α-cristobalite SiO2(101) with single silanols (one OH per surface Si) at 4.9 per nm², reaction O-Sb(OEt)2* + H2S → O-Sb(OEt)(SH)* + EtOH (co-reactant's ligand exchange; following O-H* + Sb(OEt)3 → O-Sb(OEt)2* + EtOH; the grafted Sb is bonded to one O of the surface), lateral cell area of 1.63 nm²
functional: HSE06-D3(BJ)//r2SCAN+rVV10
remark: r2SCAN+rVV10 missed its lab check on barriers
Ea (relative to the adsorbed state): 0.43 eV
TS energy vs. separated reactants: -0.04 eV
barrier for the back reaction of the adsorbed products: 0.08 eV
ΔE‡_overall, largest rise from any state to a subsequent one, desorption step included: 0.43 eV

(001)-(2×1) surface of Si, clean away from the reaction site, reaction SiH2Cl* → SiHCl* + H* (decomposition of an adsorbed fragment; the group's H moves to a surface Si atom that is three or more bonds from its site, and its Si atom bonds to a surface Si atom that is two bonds from its site) at the two atoms of one dimer (Ge-SiH2Cl and Ge-Cl), lateral cell area of 2.36 nm²
functional: RPBE//r2SCAN+rVV10
remark: r2SCAN+rVV10 missed its lab check on barriers; a lower path may exist; may be too high, as neighbouring dimers tilt alike at a saddle; other bonds change too; the reference surface relaxed to a lower form
activation energy (largest minimum-to-saddle rise): 1.55 eV
reverse barrier (largest rise from a minimum to a saddle): 2.22 eV